MgZn7Se8 [F-43m], Er(Zn), chemically ordered alloy, 4b site, 4 Se neighbors, mean bond length 2.47 Å
functional: HSE06 + a hydrogenic model with r²SCAN's band mass
remark: the host's gap may be too narrow; this method missed its lab check; 4f levels left out
(+/0) CTL above the VBM: 2.47 eV
(+/0) CTL below the CBM: 0.02 eV

2H-AlN, Os(Al), spin-polarized, total moment 2 μB at charge state -1 and 3 μB at charge state -2
functional: HISS
remark: this method missed its lab check
(-/2-) CTL above the VBM: 5.08 eV
(-/2-) CTL below the CBM: 1.53 eV

alpha-Al2O3 [R-3c], interstitial Pt, net spin 1 μB at charge -1 and 0 μB at charge -2, in a metastable form at charge -1
functional: DFT-r2SCAN
remark: one charge is never the lowest (negative U); this method missed its lab check
(-/2-) CTL above the VBM: 3.71 eV
(-/2-) CTL below the CBM: 3.44 eV

tellurobismuthite (Bi2Te3), H(Te), Wyckoff position 6c, coordinated by 3 Bi and 2 Te at 3.36 Å on average
functional: DFT-HSE06
remark: a charge may not be stable; spin-orbit coupling matters here, and is left out; this method missed its lab check
(+/3-) CTL above the VBM: 0.62 eV
(+/3-) CTL below the CBM: 0.24 eV

hexagonal La2O3 [P-3m1], Co on La's site, net spin 3 μB at charge -1 and 2 μB at charge -2, in a metastable form at charge -2
functional: DFT-r2SCAN
remark: it has rearranged away from the named sites; this method missed its lab check
(-/2-) CTL above the VBM: 3.20 eV
(-/2-) CTL below the CBM: 1.03 eV

4H-SiC, Si-site vanadium complexed with a C vacancy, at h-C and h-Si lattice sites, total magnetization 1 μB for q = 0 and 0 μB for q = -1
functional: DFT-r2SCAN
remark: the spin is unsure; this method missed its lab check
(0/-) CTL above the VBM: 1.27 eV
(0/-) CTL below the CBM: 1.33 eV

InGaZnO4 [P2/m], F(O)-W(In) associate, cation-ordered cell, In site with 6 O neighbours (mean In–O 2.19 Å), O site with 1 Ga + 3 In neighbours (mean 2.15 Å), total moment 1 μB at q = +3 and 2 μB at q = +2
functional: DFT-HSE06
remark: the pair isn't bound at some charges
(3+/2+) CTL above the VBM: 2.45 eV
(3+/2+) CTL below the CBM: 0.57 eV

HfZrO4 [P21], Pt(Zr), alloy with ordered site occupancies
functional: DD-RSH-CAM
remark: spin-orbit coupling matters here, and is left out; less sure for a partly filled d or f shell; a charge may not be stable
(0/-) CTL above the VBM: 3.39 eV
(0/-) CTL below the CBM: 3.33 eV
(-/2-) CTL above the VBM: 3.62 eV
(-/2-) CTL below the CBM: 3.10 eV

orthorhombic GeSe, Pt(Ge)
functional: DD-RSH-CAM
remark: spin-orbit coupling matters here, and is left out; less sure for a partly filled d or f shell
(0/2-) CTL above the VBM: 0.87 eV
(0/2-) CTL below the CBM: 0.43 eV

monoclinic ZrO2, Mg(Zr)-Ti(Zr) associate, most stable geometry for each charge state
functional: DD-r²SCAN
remark: not checked against measurements
(0/2-) CTL above the VBM: 1.67 eV
pressure coefficient of ε(0/-2) − EV: 8 meV/GPa
∂(E_CBM − ε(0/-2))/∂P: -6 meV/GPa

As substitutional at the Mo site of freestanding single-layer 2H-MoS2
functional: r²SCAN+rVV10 with spin–orbit coupling
remark: such values missed their lab check
(-/2-) CTL above the VBM: 2.39 eV
(-/2-) CTL below the CBM: -0.66 eV
charge-state transition energy E(-1/-2) on the absolute vacuum scale: -3.73 eV

Si2CN4 [Aea2], Ti(C)
functional: r²SCAN with HSE06 band edges
remark: less sure for a partly filled d or f shell; an unsure finite-size correction; the carriers may be the host's own; a charge may not be stable; the host's gap may be too narrow; this method missed its lab check
(2-/3-) CTL above the VBM: 5.17 eV
(2-/3-) CTL below the CBM: 0.60 eV

MgO [Fm-3m], Cu(Mg), spin-polarized, total moment 1 μB at charge state 0 and 0 μB at charge state -1
functional: DFT-HSE06
(0/-) CTL above the VBM: 3.80 eV
(0/-) CTL below the CBM: 2.74 eV

Ga7AlAs8 [F-43m], interstitial Zn, an ordered alloy
functional: DD-RSH-CAM
remark: a lower state may be missing; spin-orbit coupling matters here, and is left out; a charge may not be stable; this method missed its lab check
(2+/+) CTL above the VBM: 1.12 eV
(2+/+) CTL below the CBM: 0.59 eV
(+/0) CTL above the VBM: 1.19 eV
(+/0) CTL below the CBM: 0.52 eV

rutile GeO2, As(Ge)-As(Ge) associate, most stable geometry for each charge state
functional: DD-r²SCAN
remark: the pair may not be bound; its two charges lie on unlike sites or axes; not checked against measurements
(2+/0) CTL above the VBM: 4.06 eV
pressure coefficient of ε(+2/0) − EV: 31 meV/GPa
∂(E_CBM − ε(+2/0))/∂P: 21 meV/GPa

InAl3P4 [P-43m], Si(P), alloy with ordered site occupancies
functional: r²SCAN with HSE06 band edges
remark: the host's gap may be too narrow; this method missed its lab check
(+/0) CTL above the VBM: 0.22 eV
(+/0) CTL below the CBM: 2.18 eV
(0/-) CTL above the VBM: 0.77 eV
(0/-) CTL below the CBM: 1.63 eV